First-principles data

* zincblende GaP (space group F-43m, #216), neutral interstitial oxygen atom, gallium-rich, 32 atoms/cell: GGA-PBEsol formation energy -1.19 eV